First-principles data

GLLB-SC run on orthorhombic Cd₃STe₂ (Imm2) finished: direction-averaged hole mass mh (harmonic mean) = 0.233 m₀
WC run on orthorhombic Pd₂GeSi (Pmn2₁) finished: density of states within about 0.4 eV of the Fermi energy = 0.279 states/eV per atom
HSEsol run on GaTe, sheet finished: electron affinity χ = 3.63 eV
PBEsol+D3(BJ) run on InGaS2, sheet (remark: doubtful) finished: electron affinity χ = 4.56 eV
PET-OMAD-S+D3(BJ) (machine-learned potential) run on BiSbSTe2, sheet, two layers, parallel, Te over Sb finished: interlayer binding energy Eb of the two sheets = 0.629 J m⁻²
PBE+D3(BJ) run on WSTe, sheet, two layers, turned 180°, S over Te finished: cell parameter a = 3.320 Å, average nearest-neighbor distance = 2.522 Å, thickness excluding van der Waals radii = 10.47 Å, centre-to-centre interlayer spacing = 7.060 Å
MACE-MPA-0 (machine-learned potential) run on Fe2CoNi (P4/mmm) finished: average volume per atom = 11.5 Å³/atom
DFT-PBE run on monoclinic Ni₂GeSi (P2₁/m) finished: density of states within about 0.4 eV of the Fermi energy = 0.315 states/eV per atom
DFT (r2SCAN) run on MgSiS₃, sheet (remark: doubtful) finished: work function = 4.99 eV
mBJ run on monoclinic Fe₂TeSeS₂ (Pm), 1 + 1 superlattice finished: direction-averaged hole mass mh (harmonic mean) = 0.642 m₀
PET-OMAD-S (machine-learned potential) run on Hg2TeSe (P3m1) finished: average volume per atom = 31.7 Å³/atom
rev-vdW-DF2 run on monoclinic W₂Mo₂S₄Se₃Te (Pm), 1 + 1 superlattice finished: average volume per atom = 19.8 Å³/atom
DFT-PBE run on monoclinic Y₂Ca₂RbCsTe₆ (C2/m), 2 + 2 superlattice finished: ΔEf = -1.33 eV/atom
DFT-PBEsol run on monoclinic SnPdCuAg (Pm) finished: crystal density = 10.38 g/cm³, average nearest-neighbor distance = 2.724 Å, cell parameter a = 5.027 Å, unit-cell parameter b = 4.510 Å, cell parameter along the c axis = 5.598 Å, angle between the a and c axes of the conventional cell = 91.58 deg
PET-OMAD-S (machine-learned potential) run on trigonal NbHfCN (P3m1) finished: K0 = 264 GPa
rev-vdW-DF2 run on BiSnSbTe₄, sheet, two layers, parallel, Te over a deeper Te (remark: doubtful) finished: electron affinity χ = 4.53 eV
DFT-PBEsol run on trigonal In₃As₂P (P3m1) finished: average volume per atom = 27.3 Å³/atom
HSE06@PBE run on MoTe₂, sheet, two layers, turned 180°, Te over Te finished: calculated direct band gap = 1.638 eV
PET-OMAD-S+D3(BJ) (machine-learned potential) run on CdCl₂, sheet, two layers, parallel, Cl over a deeper Cl finished: interlayer binding energy Eb of the two sheets = 0.262 J m⁻²
rev-vdW-DF2 run on WS₂, sheet, two layers, turned 180°, S over S finished: ionisation energy = 5.74 eV
DFT-PBE run on Ti2CuRuNi2Al2 (P4mm), 2 + 2 superlattice finished: total magnetic moment per atom = 0.01 μ_B/atom
revPBE run on NaTi2O3 (P-3m1) (remark: doubtful: the average over energy may be far from the value at the Fermi level itself, and can even change the other way) finished: density of states within about 0.4 eV of the Fermi energy = 0.350 states/eV per atom
DFT-PBEsol run on NaAgO (P4/mmm), 2 + 2 superlattice finished: calculated band gap = 0.00 eV
DFT-PBE run on NbS₂, sheet (remark: doubtful: it includes the strain energy of another functional's geometry) finished: ΔEf = -1.03 eV/atom
DFT-PBEsol run on hexagonal SnCuCe (P6₃/mmc) finished: ΔEf = -0.44 eV/atom
DFT-PBEsol run on monoclinic Ga₂Al₂P₂AsSb (Cm), 2 + 2 superlattice finished: direction-averaged hole mass mh (harmonic mean) = 0.187 m₀
DFT (LDA) run on VTe₂, sheet, two layers, parallel, Te over a deeper Te finished: density of states within about 0.2 eV of the Fermi energy = 0.834 states/eV per atom, largest atomic spin magnetic moment = 0.000 μ_B
MACE-MPA-0 (machine-learned potential) run on Cs2WBr3Cl3 (R3m), 1 + 1 superlattice finished: average volume per atom = 36.3 Å³/atom
PET-OMAD-S (machine-learned potential) run on rhombohedral ZnCdSSe (R3m) finished: ΔEf = -0.66 eV/atom
DFT-PBEsol run on trigonal NiCoTe₄ (P3̄m1), 2 + 2 superlattice finished: average volume per atom = 21.7 Å³/atom
MACE-MPA-0 (machine-learned potential) run on hexagonal Nb₂CN (P6̄m2), 2 + 2 superlattice finished: average volume per atom = 11.3 Å³/atom
DFT-PBEsol run on monoclinic Ge₄S₂TeSe (Pm), 1 + 1 superlattice finished: crystal density = 5.372 g/cm³, average nearest-neighbor distance = 2.589 Å, cell parameter a = 6.729 Å, unit-cell parameter b = 3.909 Å, cell parameter along the c axis = 6.981 Å, angle between the a and c axes of the conventional cell = 109.1 deg